[hybrid DFT (HSE06)] Fe4AlGeO8 (P213): calculated energy band gap = 1.83 eV
[DFT (r2SCAN)] Ti5Ge (P21/m, No. 11): calculated energy band gap = 0.00 eV
[hybrid DFT (HSE06)] LiInSnP2S (Pca21, No. 29): calculated energy band gap = 2.20 eV
[DFT (r2SCAN)] Cs2PtGe3 (P-62m, No. 189): calculated energy band gap = 0.00 eV
[r2SCAN+rVV10] Al5Sb4P (I4/mmm): calculated energy band gap = 0.00 eV
[hybrid DFT (HSE06)] SrCaThTe4 (P2/m, No. 10): calculated energy band gap = 2.04 eV
[hybrid DFT (HSE06)] Re(NH3)2O(OH)2·2H2O (P21/c, No. 14): calculated energy band gap = 2.05 eV
[hybrid DFT (HSE06)] ScMgCCl (P63mc): calculated energy band gap = 3.10 eV
[hybrid DFT (HSE06)] Hf12Re3Ir49 (I4/mmm, No. 139): calculated energy band gap = 0.00 eV
[DFT (r2SCAN)] Zr2GeO2 (Cmcm, No. 63): calculated energy band gap = 0.00 eV
[DFT (r2SCAN)] Sr3GaSb3 (P21/c), no spin: calculated energy band gap = 0.60 eV
[hybrid DFT (HSE06)] La3Th3PaO13 (R-3, No. 148): calculated energy band gap = 5.13 eV
[hybrid DFT (HSE06)] KBaLaTi2ReO9 (P3m1, No. 156): calculated energy band gap = 1.30 eV
[DFT (r2SCAN)] ScNb3O6 (P-62m, No. 189): calculated energy band gap = 0.97 eV
[HSEsol] Sr21Bi8Br18 (Fm-3m, No. 225): calculated energy band gap = 1.83 eV
[DFT (r2SCAN)] K2ReCl2F4 (I4/mmm, No. 139): calculated energy band gap = 2.13 eV
[r2SCAN+rVV10] CuZrNbO5 (P21/c, No. 14), no spin: calculated energy band gap = 0.62 eV
[DFT-PBEsol] Ti2MnZnGa4 (P4/mmm, No. 123): calculated energy band gap = 0.00 eV
[DFT (r2SCAN)] Sr3Cu2O4 (C2/c, No. 15): calculated energy band gap = 1.95 eV
[hybrid DFT (HSE06)] MgAl2Sb2Se4 (P-3m1, No. 164): calculated energy band gap = 0.94 eV
[r2SCAN+rVV10] RhTaMoO7 (P-1, No. 2): calculated energy band gap = 1.29 eV
[G0W0 with spin-orbit coupling] orthorhombic Bi2Se3 (Pnma): calculated energy band gap = 1.07 eV [experiment: Bi2Se3 (tetradymite, R-3m): band gap 0.27 eV (298 K)]
[hybrid DFT (HSE06)] BiRuO4 (C2/c, No. 15): calculated energy band gap = 1.18 eV
[DFT (r2SCAN)] Sc3In2N5 (R3m, No. 160): calculated energy band gap = 1.77 eV